First-principles data

When W2TiC2 (Immm) (cell parameters taken from TiV2C2) is calculated with r2SCAN meta-GGA, the electron-phonon resistivity at 300 K is 33.3 micro-ohm cm.

We ran DFT (PBEsol) on PtRhY (Imma) and found that its electron-phonon resistivity at 300 K is 36.7 micro-ohm cm.

When CuCa2Sr (P4mm) is calculated with DFT (PBEsol), the electron-phonon resistivity at 300 K is 20.9 micro-ohm cm.

We ran DFT (PBEsol) on CoZnSb (F-43m) and found that its electron-phonon resistivity at 300 K is 12.5 micro-ohm cm.

We ran DFT (PBEsol) on MoZr4 (C2/m) (cell parameters taken from Ta4Mo) and found that its electron-phonon resistivity at 300 K is 45.5 micro-ohm cm.

When InCu7 (Fm-3m) (cell parameters taken from Pt7In) is calculated with r2SCAN meta-GGA, the electron-phonon resistivity at 300 K is 15.3 micro-ohm cm.

We ran DFT (PBEsol) on W2ScB4 (Immm) and found that its electron-phonon resistivity at 300 K is 16.1 micro-ohm cm.

We ran DFT (PBEsol) on GaRuV (I4mm) and found that its electron-phonon resistivity at 300 K is 22.8 micro-ohm cm.

When TaGe2 (I4/mmm) is calculated with DFT (PBEsol), the electron-phonon resistivity at 300 K is 10.0 micro-ohm cm. When TaGe2 (P6222) is measured, the resistivity is 70.5 μΩ cm (298 K).

We ran DFT (PBEsol) on AgLuMg2 (F-43m) (cell parameters taken from Mg2LaAg) and found that its electron-phonon resistivity at 300 K is 26.0 micro-ohm cm.

When SrMgGa4 (P6/mmm) is calculated with DFT (PBEsol), the electron-phonon resistivity at 300 K is 20.8 micro-ohm cm.

We ran DFT (PBEsol) on CaPdCuGa (R3m) and found that its electron-phonon resistivity at 300 K is 12.6 micro-ohm cm.

We ran DFT (PBEsol) on Al2Cu4TiSc (P4/mmm) and found that its electron-phonon resistivity at 300 K is 13.7 micro-ohm cm.

When ordered TaSi0.5Ge1.5 (C2) is calculated with r2SCAN meta-GGA, the electron-phonon resistivity at 300 K is 36.6 micro-ohm cm. As measured, TaSi0.5Ge1.5 (alloy, P6222) has a resistivity of 46 μΩ cm (298 K).

When Mo2SiGe (Amm2) is calculated with r2SCAN meta-GGA, the electron-phonon resistivity at 300 K is 26.9 micro-ohm cm.

We ran r2SCAN meta-GGA on Al2Pd (P-62m) and found that its electron-phonon resistivity at 300 K is 22.2 micro-ohm cm.

We ran r2SCAN meta-GGA on TiTa3C4 (Pmmm) and found that its electron-phonon resistivity at 300 K is 17.7 micro-ohm cm.

We ran DFT (PBEsol) on In2GaTe2Se (P-3m1) (+3% biaxial strain in the (11-20) plane) and found that its electron-phonon resistivity at 300 K is 35.3 micro-ohm cm.

When Al2Ni3CuHf2 (P-4m2) is calculated with r2SCAN meta-GGA, the electron-phonon resistivity at 300 K is 39.2 micro-ohm cm.

When Pt2YSr (Amm2) is calculated with r2SCAN meta-GGA, the electron-phonon resistivity at 300 K is 16.6 micro-ohm cm.

When AlAgLaSr (F-43m) (cell parameters taken from SrLaAgSn) is calculated with r2SCAN meta-GGA, the electron-phonon resistivity at 300 K is 54.8 micro-ohm cm.

We ran r2SCAN meta-GGA on In2Pt2Ba (I4/mmm) and found that its electron-phonon resistivity at 300 K is 19.2 micro-ohm cm.

When Al3AgZr4 (I4/mmm) is calculated with r2SCAN meta-GGA, the electron-phonon resistivity at 300 K is 47.2 micro-ohm cm.

We ran r2SCAN meta-GGA on TaV2CN2 (Cm) (on the lattice of TaNb2CN2) (remark: doubtful) and found that its electron-phonon resistivity at 300 K is 117.3 micro-ohm cm.

We ran r2SCAN meta-GGA on Al4Ti2Hf (I4/mmm) and found that its electron-phonon resistivity at 300 K is 29.8 micro-ohm cm.

When CaCu2SiP (I4mm) is calculated with DFT (PBEsol), the electron-phonon resistivity at 300 K is 10.6 micro-ohm cm.

When TiRu2In (Fm-3m) is calculated with DFT (PBEsol), the electron-phonon resistivity at 300 K is 36.4 micro-ohm cm.

When GaZn2Zr (P4/mmm) is calculated with DFT (PBEsol), the electron-phonon resistivity at 300 K is 13.0 micro-ohm cm.

We ran r2SCAN meta-GGA on Ir2Nb3Zr3 (Pmm2) (cell parameters taken from Ti3Nb3Ir2) and found that its electron-phonon resistivity at 300 K is 29.2 micro-ohm cm.

We ran DFT (PBEsol) on Ta2WNbP4 (P-6m2) and found that its electron-phonon resistivity at 300 K is 23.0 micro-ohm cm.

When CuLa2C (Immm) (cell parameters taken from La2RuC) is calculated with DFT (PBEsol), the electron-phonon resistivity at 300 K is 43.1 micro-ohm cm.

When InTaTiC (P6_3mc) (cell parameters taken from TiVInC) is calculated with r2SCAN meta-GGA, the electron-phonon resistivity at 300 K is 18.4 micro-ohm cm.